Computed values

Task: estimate the r²SCAN+rVV10 result for CuTlKBr₆ in P1.
Answer: hole mass (at 8° from a) 5.9 m_e and hole mass (at 22° from [111]) 38 m_e

Task: estimate the r2SCAN meta-GGA result for Pu₂CuCaO₈ in Cmmm.
Answer: hole mass (along c) 2.2 m_e, hole mass (along b) 6.3 m_e and hole mass (along a) 47 m_e

Task: estimate the r²SCAN+rVV10 result for Cu2PuCl8 in P-1.
Answer: hole mass (at 5° from the normal to the ab plane) 2.3 m_e, hole mass (at 12° from [110]) 7.3 m_e and hole mass (at 12° from [1−10]) 20 m_e

Q: What does r2SCAN meta-GGA give for Li₄B₉S₉ in P1̄?
A: The hole mass (at 11° from [111]) is 1.6 m_e, the hole mass (at 6° from [01−1]) is 5.1 m_e and the hole mass (at 12° from [1−1−1]) is 15 m_e.

Task: estimate the r2SCAN meta-GGA result for Ca₆P₂NCl₃ in C2/m.
Answer: hole mass (at 2° from a) 2.6 m_e and hole mass (along b) 2.6 m_e

Q: What does r²SCAN+U give for Mn₅(HAsO₄)₂(AsO₄)₂·4H₂O in C2/c?
A: The hole mass (at 17° from a) is 46 m_e.

Task: estimate the r²SCAN+rVV10 result for CaZnBr4 in Cmcm.
Answer: hole mass (along a) 0.58 m_e, hole mass (along b) 4.4 m_e and hole mass (along c) 32 m_e

Task: estimate the r2SCAN meta-GGA result for PdRb₄Si₂O₇ in P1̄.
Answer: hole mass (at 2° from [111]) 3.5 m_e

Task: estimate the r²SCAN+U+rVV10 result for Tl3SrMn2Cl9 in P-3m1.
Answer: hole mass (in the ab plane) 5.6 m_e

Task: estimate the r²SCAN+rVV10 result for C₄H₁₂N₄O₆ in C2/c.
Answer: hole mass (along b) 19 m_e and hole mass (normal to the bc plane) 44 m_e

Q: What does r²SCAN+rVV10 give for Al2SnOCl6 in P21/c?
A: The hole mass (at 8° from c) is 15 m_e and the hole mass (along b) is 17 m_e.

Q: What does r²SCAN+rVV10 give for Ra(OH)₂·H₂O in Pmc2₁?
A: The hole mass (along a) is 1.1 m_e, the hole mass (along c) is 2.1 m_e and the hole mass (along b) is 4.1 m_e.

Q: What does r²SCAN+rVV10 give for SmCsS₂ in P6₃/mmc?
A: The hole mass (in the ab plane) is 0.96 m_e and the hole mass (along c) is 10 m_e.

Q: What does r2SCAN meta-GGA give for InRh₂Nb₂Sb in I4̄2d?
A: The hole mass (in the ab plane) is 0.28 m_e and the hole mass (along c) is 1.5 m_e.

Task: estimate the r2SCAN meta-GGA result for CsHgPdF5 in Imma.
Answer: hole mass (along a) 0.56 m_e, hole mass (along c) 17 m_e and hole mass (along b) 24 m_e

Q: What does r2SCAN meta-GGA give for Ba₃SiO₅ in I4/mcm?
A: The hole mass (in the ab plane) is 0.92 m_e.

Q: What does r2SCAN meta-GGA give for PbSr₃F₈ in I4/mmm?
A: The hole mass (in the ab plane) is 2.2 m_e.

Task: estimate the r²SCAN+rVV10 result for Mg₂Cs₂Te₃ in C2/m.
Answer: hole mass (along b) 0.52 m_e, hole mass (at 16° from [101]) 5.9 m_e and hole mass (at 15° from [10−1]) 10 m_e

Task: estimate the r2SCAN meta-GGA result for Ti₄Y₂Ba₆O₁₇ in P6₃/mmc.
Answer: hole mass (in the ab plane) 1.8 m_e

Task: estimate the r2SCAN meta-GGA result for TiRbIO₆ in P312.
Answer: hole mass (in the ab plane) 7.0 m_e and hole mass (along c) 20 m_e

Task: estimate the r2SCAN meta-GGA result for Ru₂Ba₅O₁₀ in P6₃/mmc.
Answer: hole mass (along c) 9.7 m_e

Q: What does r²SCAN+rVV10 give for C₁₁H₁₃N₃O₉Zn in P1̄?
A: The hole mass (at 13° from the normal to the ac plane) is 39 m_e.

Q: What does r2SCAN meta-GGA give for CeLi₃S₃ in R3̄?
A: The hole mass (in the ab plane) is 28 m_e.

Task: estimate the r²SCAN+U result for FeRaO₃ in R3m.
Answer: hole mass (in the ab plane) 15 m_e and hole mass (along c) 41 m_e

Q: What does r2SCAN meta-GGA give for Gd₂Te₄SO₁₄ in P1̄?
A: The hole mass (at 6° from a) is 3.0 m_e, the hole mass (at 11° from b) is 11 m_e and the hole mass (at 11° from the normal to the ab plane) is 16 m_e.

Q: What does r²SCAN+rVV10 give for Cu₄La₄Cs₂S₉ in C2/m?
A: The hole mass (along a) is 0.95 m_e and the hole mass (along b) is 1.5 m_e.

Task: estimate the r²SCAN+rVV10 result for C₁₃H₁₆AgClN₂ in P1̄.
Answer: hole mass (at 13° from the normal to the bc plane) 9.1 m_e, hole mass (at 13° from b) 18 m_e and hole mass (at 10° from the normal to the ab plane) 38 m_e

Q: What does r2SCAN meta-GGA give for IrP3O9 in Cc?
A: The hole mass (at 9° from the normal to the bc plane) is 4.0 m_e and the hole mass (at 9° from c) is 21 m_e.

Q: What does r2SCAN meta-GGA give for Ta₆CaCs₂Cl₁₈ in R3̄?
A: The hole mass (in the ab plane) is 16 m_e and the hole mass (along c) is 4.5 m_e.

Task: estimate the r2SCAN meta-GGA result for RbH₅ in C2/m.
Answer: hole mass (at 6° from [10−1]) 0.49 m_e, hole mass (along b) 2.5 m_e and hole mass (at 24° from [101]) 5.8 m_e

Task: estimate the r²SCAN+U result for UIn₃I₂Br₆ in C2/m.
Answer: hole mass (at 11° from a) 25 m_e and hole mass (along b) 29 m_e

Q: What does r²SCAN+rVV10 give for SnNpLi₂Cl₈ in P1̄?
A: The hole mass (at 4° from c) is 0.62 m_e, the hole mass (at 16° from [1−10]) is 2.6 m_e and the hole mass (at 12° from [110]) is 9.3 m_e.